Simulation summary

MACE-MPA-0+D3(BJ) (machine-learned potential) run on Zn4SeTe3 (space group Pm) finished: atomic volume = 27.1 Å³ per atom